First-principles data

Task: estimate the r²SCAN+U result for TlFeP₃O₉ (space group P1).
Answer: mean Bader charge (Tl) 0.89 e, mean Bader charge (Fe) 1.59 e, mean Bader charge (P) 3.86 e and mean Bader charge (O) -1.56 e

Task: estimate the r²SCAN result for KNa2RhH6 (space group P-3m1).
Answer: r2SCAN gap without the coupling 3.11 eV

Task: estimate the r²SCAN result for Zr₄Ru₃Pd (space group Pmmm).
Answer: absorption of a small sphere in water (400 to 700 nm) 13 μm²/μm³ and absorption of a small sphere in water (700 to 1350 nm) 5.6 μm²/μm³

Q: What does r²SCAN give for CaMgPb (space group Pnma)?
A: The sunlight absorbed by an opaque piece is 45 %, the daylight through a 10 nm film is 11 %, the width of hyperbolic range is 0.00 eV and the mean interband ε2 from 800 to 2500 nm is 6.0.

Q: What does r²SCAN+rVV10 give for NaClO₂·3H₂O (space group P-1)?
A: The bulk modulus is 18 GPa.

Q: What does r²SCAN shifted to the HSE06 gap give for CaSi(PO4)2 (space group C2/m)?
A: The refractive index at 589 nm (along b) is 1.64, the refractive index at 589 nm (perpendicular to the bc plane) is 1.64 and the refractive index at 589 nm (along c) is 1.67.

Q: What does HSE give for Rb₄IrO₄ (space group C2/m)?
A: The theoretical least direct gap is 2.42 eV.

Task: estimate the r²SCAN result for Ta₂W (space group Cmcm).
Answer: resistivity times mean free path along worst axis 9.77 ×10⁻¹⁶ Ω m²

Q: What does r²SCAN give for TiV₂ (space group I4/mmm)?
A: The net moment is 0.00 μB/atom.

Q: What does r²SCAN+rVV10 give for Rb₃PmAc₂Se₆ (space group C2/m)?
A: The electron density of states mass is 1.2 m_e, the effective density of conduction states at 300 K is 3.3e+19 per cm³, the distance to the next conduction band is 0.31 eV, the hole mass is 1.2 m_e, the hole density of states mass is 2.0 m_e and the effective density of valence states at 300 K is 7.3e+19 per cm³.

Task: estimate the r²SCAN result for MgPt₉Sb₂ (space group P4/mmm).
Answer: theoretical band gap 0.00 eV

Task: estimate the r²SCAN result for AgTiS2 (space group P63/mmc).
Answer: field gradient Vzz (Ag) -16.7 ×10²¹ V/m², field gradient's asymmetry (Ag) 0.00, field gradient Vzz (Ti) -3.12 ×10²¹ V/m², field gradient's asymmetry (Ti) 0.00, quadrupole coupling size (Ti) 18.6 MHz and highest NQR line (Ti) 3.99 MHz

Task: estimate the r²SCAN+rVV10 result for Sr2HgI4 (space group R-3m).
Answer: volume 45.0 Å³/atom

Q: What does r²SCAN+rVV10 give for Cs2MnP2Se6 (space group P21/c)?
A: The elastic constant (C44) is 10.3 GPa, the elastic constant (C55) is 3.2 GPa, the elastic constant (C66) is 8.2 GPa, the elastic constant (C15) is -3.9 GPa, the elastic constant (C25) is 0.3 GPa and the elastic constant (C35) is 1.1 GPa.

Task: estimate the r²SCAN result for LaIn₂S₄ (space group Cmcm).
Answer: mean Bader charge (La) 1.92 e, mean Bader charge (In) 1.26 e and mean Bader charge (S) -1.11 e

Q: What does r²SCAN+rVV10 give for ZrSbS₄ (space group C2/m)?
A: The interband ε2 (3 eV) is 3.0 and the interband ε2 (5 eV) is 9.5.